Simulation summary

At the RPBE//r2SCAN+rVV10 level, the reaction OMe* → O* + CH3* (ligand's decomposition on a metal; following MeOH → OMe* + H) on Ir(111) clean surface (1.02 nm² cell) (remark: not checked against measurements) shows an E$_{a}$, largest rise from a local minimum to a saddle point of 1.42 eV and a backward reaction barrier of 1.56 eV. According to DFT (r2SCAN), P at an interstitial site (P$_{i}$) in HfN (hafnium nitride) (Fm$\bar{3}$m) (most stable site, P takes a site of N and pushes that atom out, P next to 1 N, host N displaced off the lattice sites, P taken from P2 gas) (remark: not checked against measurements; the small cell strains the interstitial, raising its energy) has a heat of solution without zero-point correction of 5.24 eV and a ZPE-corrected solution energy of 5.31 eV. According to HSE06 ΔSCF, an added O atom (bonded to 1 H at 0.99 Å and 1 Si at 1.64 Å with an angle of 115°; 0.8 Å into the amorphous HfO2 from the interface) at a Si dangling bond (backed by three Si) with added OH (charge 0; 0.5 Å into the amorphous HfO2 from the interface) in a stack of Si(001)–HfO$_{2}$ interface (remark: atoms' shifts narrowly missed their lab check; one small model of the interface) has an O 1s CLS vs. mean BE inside defect-free a-HfO$_{2}$ of 0.74 eV. According to RPBE//rev-vdW-DF2, *HCOOH → *CHOH + *O on Mo(321) predosed with fluorine to 10.8 atoms nm⁻² (1.11 nm² cell) (remark: not checked against measurements) has a reaction energy at infinite separation of the adsorbed species of -0.15 eV. According to DFT (PBEsol), Mg-doped polar orthorhombic Hf$_{0.75}$Zr$_{0.25}$O$_{2}$ (Pca2₁) with Mg on 6.25% of cation sites and charge-compensating vacancies on 3.12% of O sites (stress-free, one quasi-random Hf23Zr7Mg2O62 cell, lowest unconstrained path found for polarization reversal in 32 formula units) (remark: not checked against measurements) has a polarization switching barrier of 30.2 meV per formula unit. At the hybrid DFT (HSE06) level, V_O with added H near the a-HfO$_{2}$/a-InGaZnO$_{4}$ interface (0.8 Å into the amorphous InGaZnO4 from interface 1) (remark: one site in one model; a nearby site is lower; a lower state of another sort isn't counted; includes a wider rearrangement of the stack; a lower structure may be missing; the passivant doesn't stay bonded at the defect; not checked against measurements) shows a reaction energy of passivation with H$_{2}$ as the atomic reservoir, E$_{F}$ at midgap of amorphous InGaZnO$_{4}$ (negative if exothermic) of -2.35 eV. According to TASK on r2SCAN geometries, AlN (P63mc) with As on 2.78% of the N sites (1.3×10²¹ cm⁻³) (periodic array of neutral dopants, at the undoped r2SCAN lattice, no spin-orbit coupling) (remark: not checked against measurements) has a doped-to-undoped conduction band velocity ratio at the filling level for one electron per dopant, corrected for supercell band folding of 0.93, a spectral weight of the unfolded conduction band at the level corresponding to one electron per dopant of 69 %, an As-projected weight of the conduction band at the E$_{F}$ expected for one electron per dopant of 1.2 % and a pre-doping CB weight on the replaced atom at E$_{F}$ for 1 e⁻ per dopant of 1.0 %. According to HSE06-D3(BJ)//r2SCAN+rVV10, the reaction Al* + 3 F* + 2 HI(g) → Al vacancy + AlFI2(g) + 2 HF(g) at a top Al atom (originally bonded to 6 F) on sixfold-coordinated site on the α-AlF$_{3}$ (01$\bar{1}$2) surface (1.92 nm² cell) (remark: r2SCAN+rVV10 missed its lab check on which materials etch) has an overall reaction energy per atom removed of 5.71 eV. According to hybrid DFT (HSE06), an As vacancy defect (VAs) in AlAs (aluminum arsenide) (net spin 0 μB at charge +1 and 1 μB at charge 0) (remark: one charge is never the lowest (negative U); such energies were too low in their lab check) has a vertical emission energy for radiative capture of an electron by the defect in charge state +1 of 0.21 eV, a vertical photoionisation energy for electron release from charge state 0 of 1.32 eV, an E$_{em}$ for hole capture at q = 0 (vertical, if radiative) of 0.77 eV and a vertical optical transition energy for hole ionization at q = +1 of 1.87 eV. According to r2SCAN-D4/SMD//B3LYP-D4, the aqueous cleavage of the Ge-Si bond of GeH2(SiH3)-SiH3 (a cluster model of SiGe) by water (no further explicit waters, etchant at 1 mol/L, direct path with no adduct) (remark: this method missed its lab check; the change with temperature is unreliable; ωB97M-V's barriers for Ge and SiGe are far above those from measured etch rates) has a log10 of the pseudo-first-order Eyring rate constant per bond in s⁻¹ at 80 °C in pure water of -18.9 and a log10 of the pseudo-first-order Eyring rate constant per bond in s⁻¹ at 160 °C in pure water of -13.8. According to HSE06 on r2SCAN geometries, anatase TiO$_{2}$ (I41/amd) with Ce at 6.25% of the Ti positions and a dopant density of 1.8 × 10²¹ /cm³ (periodic array of neutral dopants, at the undoped r2SCAN lattice, no spin-orbit coupling) (remark: this method missed its lab check; other states lie between the host-like edges) has a calculated E$_{g}$(doped) − E$_{g}$(undoped), taken between host-like band edges of 0.064 eV. According to TASK on r2SCAN geometries, InSb:Hg (F-43m, N_Hg = 4.5×10²⁰ cm⁻³, 3.12% of In sites) (periodic array of neutral dopants, at the undoped r2SCAN+rVV10 lattice, no spin-orbit coupling) (remark: not checked against measurements) has a band velocity renormalization v/v$_{undoped}$ at the Fermi surface (corrected for Brillouin-zone folding) of 1, a Fermi-surface spectral weight of the unfolded band of 92 %, a relative Hg weight in the band's Fermi-surface states of 2.6 % and a wavefunction weight of the undoped band on the replaced atom at k$_{F}$ of 0.6 %.